Calculated properties

At the r²SCAN level, HfTi4C2N3 (R3m) (+1% biaxial strain in the (0001) plane) shows a density of states within about 0.2 eV of the Fermi energy of 0.282 states/eV per atom, a strain energy per atom of 3.661 meV per atom and an average of the two in-plane principal stresses (tension taken as positive) of 5.895 GPa.
At the r²SCAN level, ordered IrSi<sub>0.25</sub>Ge<sub>0.75</sub> (#146) (remark: doubtful) shows a density of states within about 0.2 eV of the Fermi energy of 0.111 states/eV per atom.
According to PBEsol, Ru<sub>2</sub>CrAg<sub>2</sub> (#139) (under 7.5 GPa pressure) has a density of states within about 0.2 eV of the Fermi energy of 0.980 states/eV per atom.
According to AM05, TaW<sub>2</sub> (#139) (at the lattice parameters of TaNi<sub>2</sub>) has a density of states within about 0.2 eV of the Fermi energy of 0.471 states/eV per atom and a Fermi velocity averaged over the Fermi surface of 7.973 10⁵ m/s.
According to r²SCAN, ZrNb3Al2C2 (P3m1) (at 6 GPa) has a density of states within about 0.2 eV of the Fermi energy of 0.356 states/eV per atom.
According to r²SCAN, Mn<sub>3</sub>Fe<sub>3</sub>Sn<sub>2</sub> (#187) has a density of states within about 0.2 eV of the Fermi energy of 0.694 states/eV per atom, a degree of spin polarisation around E<sub>F</sub> of -30.35 % and a maximum local spin moment of 2.797 μB.
According to PBEsol, ordered Al<sub>0.5</sub>In<sub>0.5</sub>As (#164) has a density of states within about 0.2 eV of the Fermi energy of 0.452 states/eV per atom.
According to LDA, Ge<sub>2</sub>SbGaTe<sub>5</sub> (#156) (-1.6% equibiaxial strain in (0001)) has a density of states within about 0.2 eV of the Fermi energy of 0.324 states/eV per atom.
At the PBEsol level, Fe<sub>5</sub>Co<sub>4</sub>Pt (#123) (remark: doubtful) shows a density of states within about 0.2 eV of the Fermi energy of 0.755 states/eV per atom.
At the PBE level, La2CuVO6 (P4/mmm) shows a density of states within about 0.2 eV of the Fermi energy of 0.350 states/eV per atom, a degree of spin polarisation around E<sub>F</sub> of 54.79 % and a maximum local spin moment of 0.707 μB.
At the PBEsol level, ordered Ti<sub>0.5</sub>Zr<sub>0.5</sub>C (#123) shows a density of states within about 0.2 eV of the Fermi energy of 0.158 states/eV per atom.
According to LDA, Ag2InSb (Pmma) has a density of states within about 0.2 eV of the Fermi energy of 0.351 states/eV per atom.
According to PBE+D3(BJ), ordered ZrS<sub>1.5</sub>Te<sub>0.5</sub> (#156) (at the lattice parameters of Sn<sub>2</sub>S<sub>3</sub>Te) (remark: doubtful) has a density of states within about 0.2 eV of the Fermi energy of 0.183 states/eV per atom.
According to TPSS, Sr<sub>2</sub>TiNbO<sub>6</sub> (#123) (shear strain of +4.5% between the [110] and [001] directions) has a density of states within about 0.2 eV of the Fermi energy of 0.194 states/eV per atom.
According to RPBE, a two-dimensional crystal of MoSeTe (+3% equibiaxial in-plane strain) (remark: doubtful) has a density of states within about 0.2 eV of the Fermi energy of 0.234 states/eV per atom.
According to revTPSS, fcc copper has a density of states within about 0.2 eV of the Fermi energy of 0.292 states/eV per atom, a Fermi velocity averaged over the Fermi surface of 11.05 10⁵ m/s, a G<sub>H</sub> of 66.78 GPa, a Young's modulus (Voigt–Reuss–Hill average) of 178.1 GPa, an elastic stiffness c11 of 222.2 GPa and an elastic stiffness c12 of 156.1 GPa. Experiment gives it a shear modulus of 46 GPa (99.90% pure), a Young's modulus of 117 GPa (fcc), a C11 of 168 GPa (fcc, single crystal, 298 K) and a C12 of 122 GPa (cubic, single crystal, 298 K, adiabatic).